{"formula": "monolayer WS2 on Nb(100)", "xc": "r2SCAN+rVV10 with HSE06 band edges", "remark": "the sheet didn't stay whole; this method failed a lab check: a barrier's change between two contacts, against spectra", "Schottky barrier to the conduction band [eV]": 0.715, "Schottky barrier to the valence band [eV]": 1.35}
{"formula": "monolayer ZrS2 on Mo(100)", "xc": "r2SCAN+rVV10 with HSE06 band edges", "remark": "the sheet didn't stay whole; this method failed a lab check: a barrier's change between two contacts, against spectra", "Schottky barrier to the conduction band [eV]": 0.598, "Schottky barrier to the valence band [eV]": 1.39}
{"formula": "SrPd5 (10-10) contact on aluminum titanate (011)", "xc": "r2SCAN+rVV10 with HSE06 band edges", "remark": "this method failed a lab check: a barrier's change between two metals on one substrate", "Schottky barrier to the conduction band [eV]": 0.488, "Schottky barrier to the valence band [eV]": 4.23}
{"formula": "niobium diboride/In2AsP (110) interface", "xc": "r2SCAN with HSE06 band edges", "remark": "this method failed a lab check: a barrier's change between two contacts on one III–V crystal; this method failed a lab check: a barrier's change between two nitrides or other such compounds on Si or Ge", "Schottky barrier to the conduction band [eV]": 0.0577, "Schottky barrier to the valence band [eV]": 0.693}